Simulation summary

compound & system & method & remark & result \\
\hline
adsorbate-free InAs(110) & etch step HCl(g) → Cl (on 1 In) + H (on 1 As) (HCl splitting its H-Cl bond, starting over In and As), 1.57 nm² cell & r2SCAN+rVV10 & - & Δμ⊥ per cell (initial surface → TS, outward positive) -0.09 e Å; change in outward dipole moment per cell from the initial surface to the adsorbed products -0.26 e Å \\
germanium (100) surface in the 2×1 reconstruction with one fluorine atom at each end of every dimer & etch step (*Ge)2GeF2 + HCl(g) → (*Ge)GeClF2 + *GeH (HCl breaking the Ge-Ge back bond; once the site has reacted with 1 F2), 1.28 nm² cell & r2SCAN+rVV10 & - & Δμ⊥ per cell (initial surface → TS, outward positive) 0.23 e Å; Hirshfeld atomic charge q(Cl) of the reacting atom at the TS 0.11 e; Hirshfeld atomic charge q(H) of the reacting atom at the TS 0.04 e; change in outward dipole moment per cell from the initial surface to the adsorbed products 0.13 e Å \\
fluorinated bixbyite Y2O3(111) at 9.3 F/nm² & etch step *YF3 + *O + HF(g) + HF(g) → *YF3-F + *O-H + HF(g) (HF splitting its H-F bond over YF3 and O, with a second HF as the proton's relay), 1.94 nm² cell & r2SCAN+rVV10 & the surface has many forms, and lower ones may exist & Δμ⊥ per cell (outward positive, post-step minus pre-step surface, any gas product gone) -0.18 e Å \\
adsorbate-free GaAs(110) & etch step *AsH2 + *AsH → *As + AsH3(g) (AsH3 forming from AsH2 and a neighbouring AsH; once the site has reacted with 3 HCl), 1.35 nm² cell & r2SCAN+rVV10 & - & Δμ⊥ per cell (initial surface → TS, outward positive) -0.01 e Å \\
hydrogen-terminated silicon (110) with one Si-H bond per top-layer atom & etch step (*Si)(*SiH)Si(OH)2 + H2O(g) + H2O(g) → (*SiH)Si(OH)3 + *SiH + H2O(g) (H2O breaking the Si-Si back bond, with a second H2O as the proton's relay; once the site has reacted with 1 H2O), 1.25 nm² cell & r2SCAN+rVV10 & - & Δμ⊥ per cell (outward positive, post-step minus pre-step surface, any gas product gone) 0.05 e Å \\
AlN(10-10) facet whose top Al atoms each carry one OH and whose top N atoms each carry one H & etch step *Al + *OH + HF(g) + NH3(g) → *Al-F + H2O(g) + NH3(g) (HF turning OH into H2O, with NH3 as the proton's relay), 0.93 nm² cell & r2SCAN+rVV10 & the saddle covers only a later part of the step; the surface is metastable, as it has a lower form & Δμ⊥ per cell (initial surface → TS, outward positive) 0.59 e Å \\
monoclinic ZrO2(-111), bare & reaction SiH3(NiPr2) → SiH3* + NiPr2* (dissociative adsorption), 1.33 nm² cell & r2SCAN+rVV10 & - & change in the cell's outward dipole with the products adsorbed, from the surface before the step 0.30 e Å \\
hydroxylated wurtzite ZnO(0001) with 5.6 bridging OH per nm² & etch step *Zn + *OH + HF(g) + NH3(g) → *Zn-F + H2O(g) + NH3(g) (HF turning OH into H2O, with NH3 as the proton's relay), 1.08 nm² cell & r2SCAN+rVV10 & the polar slab has an unscreened field; the saddle covers only a later part of the step & Δμ⊥ per cell (initial surface → TS, outward positive) -0.27 e Å \\
(100)-oriented Si0.5Ge0.5 with a 2×1 surface whose dimer atoms each carry one H & etch step (*Ge)2(*GeH)SiF + HF(g) + H2O(g) → (*Ge)(*GeH)SiF2 + *GeH + H2O(g) (HF breaking the Si-Ge back bond, with H2O as the proton's relay), at the Si that starts bonded to F at 1.61, Ge at 2.38, Ge at 2.39 and Ge at 2.45 Å, whose 2.39 Å bond breaks, 1.22 nm² cell & r2SCAN+rVV10 & one random arrangement of the alloy & Δμ⊥ per cell (outward positive, post-step minus pre-step surface, any gas product gone) -0.09 e Å \\
α-cristobalite SiO2(101) with 4.9 single silanols per nm² & reaction O-H* + GeCl4 + MeNH2 → O-GeCl3* + MeNH2·HCl (first ligand exchange), 1.63 nm² cell & r2SCAN+rVV10 & - & outward dipole of the supercell after the reaction and removal of any gaseous by-product, minus that of the pre-reaction surface 0.15 e Å \\
bare (111) surface of cubic bixbyite In2O3 & etch step *OH + *OH → *O + H2O(g) (H2O forming from OH and a neighbouring OH; once the site has reacted with 2 HF), 1.78 nm² cell & r2SCAN+rVV10 & - & Δμ⊥ per cell (initial surface → TS, outward positive) -0.19 e Å; slab HOMO energy vs. vacuum after reaction, with any gas-phase product removed -6.74 eV; E_LUMO of the reacted slab (E_vac = 0, any gas product removed) -5.40 eV; Δμ⊥ per cell (outward positive, post-step minus pre-step surface, any gas product gone) -0.46 e Å \\
otherwise hydrogen-covered (11-20) face of 4H-SiC & reaction CH3* + H* → CH2* + H2(g) (elimination from an adsorbed fragment; the group's H leaves with the other site's H) at two bonded surface atoms (Si-CH3 and C-H), 1.07 nm² cell & r2SCAN+rVV10 & the path's product lies well above the lowest & outward dipole of the supercell after the reaction and removal of any gaseous by-product, minus that of the pre-reaction surface -0.03 e Å \\
β-Si3N4(0001) with 6.0 NH2 and 6.0 NH per nm² & reaction Si-N-H* + BCl3 → Si-N-BCl2* + HCl (next cycle's ligand exchange; following N-H* + SiCl4 → N-SiCl3* + HCl and then N-SiCl3* + NH3 → N-SiCl2(NH2)* + HCl and then N-SiCl2(NH2)* + NH3 → N-SiCl(NH2)2* + HCl and then N-SiCl(NH2)2* + NH3 → N-Si(NH2)3* + HCl; the grafted Si is bonded to one NH of the surface), 1.50 nm² cell & r2SCAN+rVV10 & - & outward dipole of the supercell after the reaction and removal of any gaseous by-product, minus that of the pre-reaction surface -0.56 e Å \\